Compound	Symmetry	Case	Functional	Remark	Surface energy per unit area [J/m^2]
Ba3Sn(PF6)8	Cm	(110) surface	r2SCAN+rVV10	perhaps lowered by a distortion	0.20
HgB<sub>4</sub>As<sub>4</sub>S (210)	#82	-	r2SCAN+rVV10	-	0.55
Li<sub>6</sub>MgO<sub>4</sub> (111)	#227	-	r2SCAN	may be polar	0.97
SrLuScGa2OS6	P312	(0001) surface	r2SCAN+rVV10	-	0.73